Simulation summary

hybrid DFT (HSE06) gives an added C atom (bonded to 1 C at 1.37 Å and 2 Si at 1.77 to 1.79 Å; 6.8 Å into the 4H-SiC from the interface at the Si face (0001) of 4H-SiC) at interstitial C (charge 0; spin moment 2 μB; 6.8 Å into the 4H-SiC from the interface at the Si face (0001) of 4H-SiC) in a stack of SiO2 on the basal planes of 4H-SiC (remark: one small model of the interface) an intrinsic-atomic-orbital (IAO) charge of C (ground state) of -0.64 e.